{"formula": "cubic Ni3Si", "sg": "Pm-3m", "case": "point defect Br_i, most stable site, Br takes a site of Si and pushes that atom out, Br next to 10 Ni, one Si atom moved from its own site to a site of Ni, host Ni displaced off the lattice sites", "xc": "DFT-r2SCAN", "Br Bader charge [e]": -0.37, "Br Bader volume [Å³]": 14.5}
{"formula": "bare monoclinic-phase ZrO2 (-111) substrate", "case": "Br atom (in Br3Si; bonded to Si, and to Zr of the surface) of reacted SiBr4 (split into Br3Si (on O and Zr) and Br (on Zr)), θ = 0.75 nm⁻²", "xc": "r²SCAN on r²SCAN+rVV10 geometries", "remark": "other products may be lower", "Bader effective charge of bromine in the ground state [e]": -0.66, "final-state Bader charge of Br, including the core-hole charge [e]": 0.06, "adsorbate's uptake of Bader electrons in response to core ionisation (overstates the charge transfer)": 0.15}
{"formula": "α-cristobalite SiO2(101) surface with 4.9 single silanol groups per nm²", "case": "Br atom (in BrHOSb; bonded to Sb) of the adsorbed product of the step O-SbBr2* + H2O → O-SbBr(OH)* + HBr (earlier: SbBr3 binds at O-H and loses Br as HBr), θ = 0.61 nm⁻²", "xc": "r²SCAN on r²SCAN+rVV10 geometries", "remark": "the product may have lower forms", "Bader effective charge of bromine in the ground state [e]": -0.52}
{"formula": "Ni", "sg": "Fm-3m", "case": "Br trapped at a vacancy, ferromagnetic, Br next to 12 Ni", "xc": "RPBE", "Br Bader charge [e]": -0.35, "Br Bader volume [Å³]": 16.0, "local magnetic moment on Br [Bohr magnetons]": 0.09, "net magnetic moment change vs. the perfect lattice [Bohr magnetons]": -1.6}
{"formula": "adsorbate-free Co (0001) facet", "case": "Br atom (bonded to 3 Co of the surface; one of 2 alike) of reacted Br2 (split into 2 × Br (on Co)), θ = 1.19 nm⁻²", "xc": "r²SCAN on r²SCAN+rVV10 geometries", "remark": "other products may be lower", "Bader effective charge of bromine in the ground state [e]": -0.44, "final-state Bader charge of Br, including the core-hole charge [e]": 0.01, "adsorbate's uptake of Bader electrons in response to core ionisation (overstates the charge transfer)": 0.58}
{"formula": "cubic Mo3Si", "sg": "Pm-3n", "case": "Br_i diffusion, highest-energy TS for 3D migration, Br coordination: 3 Mo + 2 Si", "xc": "DFT-r2SCAN", "Br Bader charge [e]": -0.83, "Br Bader volume [Å³]": 15.4}